Calculated properties

We ran DFT-r2SCAN on tetragonal Y3TaPt12 (P4/mmm) and found that its occupation n_4d per Y atom is 2.2, its yttrium 4d band centre (filled states only, Fermi level at zero) is -3.42 eV, its occupation n_5d per Ta atom is 3.7, its tantalum 5d band centre (filled states only, Fermi level at zero) is -4.10 eV, its occupation n_5d per Pt atom is 9.0 and its platinum 5d band centre (filled states only, Fermi level at zero) is -3.29 eV.